## BaAg3Te3 [R-3], neutral Te vacancy, 28-atom cell, from the pure elements
PET-OMat-S (machine-learned potential) results
formation energy: 0.45 eV

## LaYGa2 [P4/mmm], (110) surface, 10.2 Å film
r2SCAN+SOC results
workfunction: 3.06 eV

## TaSeTe [P3m1]
TM results
density of states within about 0.2 eV of the Fermi energy: 0.621 states/eV per atom
avg. Fermi velocity vF: 4.674 10⁵ m/s

## Ga3O2Sc9 [P-3m1, No. 164], Zn(Ga) (site 2 of 2), 1 in 6
PET-MAD-S 1.6 (machine-learned potential) results
substitution energy E_sub: 0.82 eV